DFT results

Formula  Case  Functional  Remark  Result
Si(001)-(2×1):H at an in-plane strain of −3.0%  neutral P atom on Si's site, surface supercell of 2.22 nm²  r²SCAN+rVV10  -  average bond length between P in the outermost atomic layer and its host neighbors 2.30 Å; avg. P-host bond length (P in atomic layer 2) 2.30 Å; mean length of the P atom's bonds to the host (in the third atomic layer (between the dimer rows)) 2.33 Å; mean length of the P atom's bonds to the host (in the third atomic layer (under a dimer row)) 2.29 Å; mean length of the P atom's bonds to the host (in the fourth atomic layer (between the dimer rows)) 2.33 Å; mean length of the P atom's bonds to the host (in the fourth atomic layer (under a dimer row)) 2.29 Å
bare GaAs(110)  neutral P atom on As's site, surface supercell of 1.35 nm²  r²SCAN+rVV10  -  average bond length between P in the outermost atomic layer and its host neighbors 2.34 Å; avg. P-host bond length (P in atomic layer 2) 2.37 Å; d_mean of the P–host bonds, P in the 3rd atomic layer 2.39 Å; mean length of the P atom's bonds to the host (in the fourth atomic layer) 2.38 Å; average P–host bond length for P in the sixth atomic layer 2.38 Å
clean GaN(0001)-2×2 with Ga adatoms  neutral P atom on N's site, 1.05 nm² cell  r²SCAN+rVV10  -  avg. P-host bond length (P in atomic layer 2) 2.27 Å; average P–host bond length for P in the sixth atomic layer 2.20 Å
H-covered 3C-SiC(001)-2×1  neutral P atom on Si's site, surface supercell of 1.52 nm²  r²SCAN+rVV10  a carrier lies partly on the slab's underside  average bond length between P in the outermost atomic layer and its host neighbors 2.33 Å; mean length of the P atom's bonds to the host (in the third atomic layer (between the dimer rows)) 1.82 Å; mean length of the P atom's bonds to the host (in the third atomic layer (under a dimer row)) 1.81 Å; mean length of the P atom's bonds to the host (in the ninth atomic layer) 1.82 Å; mean length of the P atom's bonds to the host (in the top atomic layer, without that site's H) 2.05 Å
bare Ge(001)-2×1 surface  neutral P atom on Ge's site, surface supercell of 1.28 nm²  r²SCAN+rVV10  -  average P–host bond length for P in the sixth atomic layer 2.42 Å; mean length of the P atom's bonds to the host (in the ninth atomic layer) 2.42 Å